First-principles data

compound, space group, case, theory, ionisation energy [eV]
trigonal GaPbIO6 (11-20), P312, t_film = 10.3 Å, HSEsol, 8.13
Cs2PoAt6, Fm-3m, "(111) surface, 13.8 Å film", DFT (PBEsol), 5.30
monoclinic Pb3CdSSe3 (010), Cm, t_film = 6.3 Å, DFT (PBEsol), 4.59
InAlO3, R3c, "(11-20) surface, 7.7 Å film", DFT (r2SCAN), 6.79
monoclinic Na3Tl2Br5 (100), C2/m, t_film = 12.6 Å, DFT (PBEsol), 6.08
orthorhombic CuAsSe2 (100), Pna2_1, t_film = 11.4 Å, DFT (PBEsol), 4.87
rhombohedral YGaSe2 (11-20), R-3m, t_film = 4.0 Å, DFT (PBEsol), 4.88
monoclinic CdZnS2 (010), Cm, t_film = 9.8 Å, hybrid DFT (HSE06), 6.61
monoclinic SrCuInSe3 (010), P2_1/m, t_film = 10.1 Å, hybrid DFT (HSE06), 5.73
rhombohedral SrNiF6 (11-20), R-3m, t_film = 7.1 Å, DFT (r2SCAN), 9.44
double perovskite lanthanum zinc titanate (010), -, t_film = 11.2 Å, HSE12s, 6.93
hexagonal lead monoselenide (PbSe), P6_3/mmc, "(10-10) surface, t_film = 14.6 Å", DFT (PBEsol), 4.49
monazite-type strontium selenate (001), -, t_film = 10.4 Å, LAK, 7.79
rhombohedral Sr2AsI (11-20), R-3m, t_film = 9.1 Å, DFT (r2SCAN), 3.55
rhombohedral Cd4ZnSeTe4 (11-20), R3m, t_film = 6.7 Å, DFT (PBEsol), 5.32
orthorhombic CaAg2GeS4 (100), I222, t_film = 13.5 Å, BEEF-vdW, 5.94